At the r2SCAN on r2SCAN+rVV10 geometries level, the adsorbed product of the step O-H* + O-BCl2* → (O)2BCl* + HCl (earlier: BCl3 binds at O-H and loses Cl as HCl) on hydroxylated α-Al₂O₃(0001) slab carrying 15.3 bridging OH groups per square nanometer of surface (at a coverage of 0.73/nm²) (remark: the product may have lower forms) shows a vacuum level with the adsorbate relative to that of the adsorbate-free surface of 0.86 eV.

At the r2SCAN on r2SCAN+rVV10 geometries level, the adsorbed product of the step O-BiCl2* + Sb(SiMe3)3 → O-BiCl(Sb(SiMe3)2)* + SiMe3Cl (earlier: BiCl3 binds at O-H and loses Cl as HCl) on α-cristobalite SiO₂(101) slab with single (Q3) silanols at a coverage of 4.9 nm⁻² (at a coverage of 0.61/nm²) (remark: the product may have lower forms) shows a vacuum level with the adsorbate relative to that of the adsorbate-free surface of -0.58 eV.